DFT results

r2SCAN meta-GGA gives the (10-10) face of hexagonal Al6 Fe1 Si2 (space group P-62m) (film thickness 11.5 Å) a workfunction of 3.9 eV.